Simulation summary

We ran HSE06 on KBeMnF6 (C2/c) and found that its formation energy is -3.01 eV/atom.
We ran r2SCAN+D4 on BiBrF8 (P2/c, No. 13) and found that its formation energy is -1.56 eV/atom.
We ran DD-r2SCANH with spin-orbit coupling on Li4O8TlY3 (P-4m2, No. 115) and found that its theoretical band gap is 3.05 eV.
We ran r²SCAN on Bi2O5Se (Aem2, No. 39) and found that its volume is 15.2 Å³/atom.